Calculated properties

Ti-Ag-Al compound TiAgAl2 (P4mm)
functional: OFR2
formation energy per atom: -0.11 eV/atom

tantalum silicide Ta5Si (P2/m)
functional: GGA-PBEsol
remark: doubtful: the cells may differ in a second way, such as a distortion that only some of them made, so their differences needn't come from the stated change
maximum phonon frequency at Γ (simulation cell): 303.9 1/cm

barium tantalum oxide BaTa2O6 (P-31m), under biaxial strain of +1.6% in the (0001) plane, other dimensions fixed
functional: HSE
computed direct gap Eg,dir: 5.730 eV
experiment: unstrained BaTa2O6 (tetragonal, P4/mbm): band gap = 3.8 eV

Sc-Zr-Zn compound ScZrZn2 (Amm2)
functional: r²SCAN
density of states within about 0.2 eV of the Fermi energy: 0.851 states/eV per atom
avg. Fermi velocity vF: 2.720 10⁵ m/s
polarization-averaged intraband plasma energy: 3.245 eV
ρ0λ averaged over transport directions: 15.80 10⁻¹⁶ Ω m²

Ag-Mg-Zn compound AgMg4Zn (Cmmm)
functional: GGA-PBEsol
remark: doubtful: the cell and its end members may not have kept one structure
E_mix (ref. AgZn5 and AgMg5, both P-62m): -26.46 meV atom⁻¹

Au2GaSb (R-3m)
functional: r²SCAN
formation energy per atom: -0.05 eV/atom

PbCd2SeTe2 (P3m1)
functional: LDA
density of states within about 0.2 eV of the Fermi energy: 0.148 states/eV per atom

Sc2Se2Te (Immm), +1.5% biaxial strain in the (100) plane, other dimensions held
functional: HSE
computed energy gap: 1.52 eV

Ge3SeTe2 (C2/c)
functional: HSE
remark: doubtful: it includes the strain energy of another functional's geometry
formation energy per atom: -0.05 eV/atom

CuCdGaS3 (Cm), -3% biaxial strain in the (001) plane
functional: PBE0
computed energy gap: 2.17 eV

tantalum rhenium silicide TaReSi (P-62m)
functional: BLYP
remark: doubtful: it includes the strain energy of another functional's geometry
formation energy per atom: -0.25 eV/atom

potassium thallium vanadium selenide K2TlVSe4 (I-42m), uniaxial strain ε = +1% along [001]
functional: PET-OMat-S+D3(BJ) (machine-learned potential)
remark: without LO-TO splitting
highest Γ-point phonon frequency: 369 1/cm

calcium indium gallium nitride Ca2InGaN2 (P4mm), under 6 GPa pressure
functional: vdW-DF3-opt1
atomic volume: 15.7 Å³/atom

mercury oxide HgO (P3_221), under biaxial strain of +3% in the (11-20) plane
functional: r2SCAN+D3(BJ)
lowest ω_opt(Γ) (< 0 if imaginary): 35.10 1/cm

ordered Zr0.5Ti0.5S3 (Pm)
functional: r2SCAN+D3(BJ)
atomic volume: 19.7 Å³/atom

GaPS2Se2 (C2)
functional: LDA
remark: without LO-TO splitting
highest Γ-point phonon frequency: 531 1/cm

SrCaNCl (R3m)
functional: HSE
computed direct gap Eg,dir: 3.194 eV

zirconium ruthenium nitride ZrRu2N3 (P4/mmm)
functional: r²SCAN
magnetic moment per atom: 0.31 μ_B/atom

SbAsP6 (R3)
functional: LDA
remark: doubtful: it includes the strain energy of another functional's geometry
E_mix (ref. AsP3 and SbP3, both R3): 9.708 meV atom⁻¹

wurtzite ZnSe (P63mc), -1% biaxial strain in the (11-20) plane
functional: HSE
computed direct gap Eg,dir: 2.512 eV
experiment: unstrained ZnSe (hexagonal, P63mc): band gap = 2.79 eV

NaRhGa (P4/nmm)
functional: r²SCAN
lowest ω_opt(Γ) (< 0 if imaginary): 103.9 1/cm

gallium niobium oxide GaNbO4 (C2/m), under biaxial strain of +4.5% in the (010) plane, other dimensions fixed
functional: HSE
computed energy gap: 5.19 eV

HfAsSb (P4/nmm)
functional: r²SCAN
lowest ω_opt(Γ) (< 0 if imaginary): 50.39 1/cm

Ca4SnP (P4/mmm)
functional: MS2
density of states within about 0.2 eV of the Fermi energy: 0.414 states/eV per atom

Pd-Au-In compound Pd2AuIn2 (P3m1)
functional: LDA
atomic volume: 18.4 Å³/atom

Mg-Lu-In compound Mg2Lu3In (P-3m1)
functional: GGA-PBEsol
formation energy per atom: -0.19 eV/atom

ordered Sn0.2Si0.8 (C2/m)
functional: PET-OMAD-S (machine-learned potential)
Hill-averaged shear modulus GH: 38.57 GPa
VRH Young's modulus: 98.61 GPa
Poisson's ratio (Voigt–Reuss–Hill average): 0.278
estimated Vickers hardness (empirical correlation): 5.825 GPa
aggregate compressional wave velocity VP: 6.062 km/s
transverse elastic wave velocity in the polycrystal: 3.361 km/s

Ru-Cu-Al compound Ru2CuAl3 (Cmmm)
functional: GGA-PBEsol
remark: without LO-TO splitting
highest Γ-point phonon frequency: 391 1/cm

scandium nickel phosphide ScNi6P4 (P-6m2)
functional: SevenNet-l3i5 (machine-learned potential)
atomic volume: 12.0 Å³/atom

KZrAsO5 (C2/c)
functional: r²SCAN
lowest ω_opt(Γ) (< 0 if imaginary): 68.05 1/cm
mean high-frequency relative permittivity: 3.374
direction-averaged n(0): 1.837

Mn-Fe-Ni compound Mn2Fe2Ni (I4mm)
functional: GGA-PBEsol
remark: doubtful
atomic volume: 10.6 Å³/atom

LiCaRuGa3 (R3m), +1.5% biaxial strain in the (0001) plane, other dimensions held
functional: r²SCAN
lowest ω_opt(Γ) (< 0 if imaginary): 112.5 1/cm